DFT results

Within DFT-PBE, the HfWO4 (010) surface (space group Cmmm) (14.0 Å thin film) is found to have a γ_surf of 0.73 J m-2.